| Crystal | Symmetry | Case | Functional | Result |
|---|---|---|---|---|
| La5SiTe4 | I4/m | Ba substituting for La (next to 2 Si and 4 Te), 1 in 20 | mBEEF | density of states N(E) averaged over approximately E_F ± 0.4 eV 0.574 states/eV per atom |
| In2S3 | Fddd | neutral S vacancy (site 1 of 2), 40-atom cell, S-rich | r²SCAN | E_f 2.52 eV |
| RhNaS2 | P-3m1 | (10-10) surface, 9.3 Å film | BEEF-vdW | surface energy γ 0.77 J/m² |
| HgIr2O6 | P-31m | neutral O interstitial, 27-atom cell, from the pure elements | MACE-MPA-0 (machine-learned potential) | E_f 0.84 eV |
| FePd3Cu | Cmcm | - | LDA+SOC | calculated band gap 0.00 eV |
| Hf2Ta5NbC8 | R3m | - | r2SCAN+SOC | density of states N(E) averaged over approximately E_F ± 0.4 eV 0.271 states/eV per atom |
| AgCu2Al | P4mm | neutral Ag vacancy, 32-atom cell, from the pure elements | PBEsol | E_f 1.09 eV |
| ZnBeS2 | Cm | - | PBEsol | calculated smallest direct gap 3.254 eV |